{"compound": "low-density amorphous InGaZnO4 (5.24 g/cm³)", "system": "Ga atom (with a share of the trapped electrons; neighbours O at 1.88, 1.89 and 1.90 Å; nearest metal Ga at 2.57 Å; 1.6 Å from the defect) at an O vacancy (charge 0; the missing O was bonded to 2 Ga and 2 Zn; nearest metals Ga at 1.5 Å, Ga at 1.6 Å, Zn at 2.5 Å, Zn at 3.3 Å and Zn at 3.6 Å)", "method": "LAK ΔSCF on r²SCAN geometries", "remark": "not checked against measurements; a learned potential made the glass", "core-level Ga 2p binding-energy shift (relative to its element's mean in the defect-free film) [eV]": -0.37}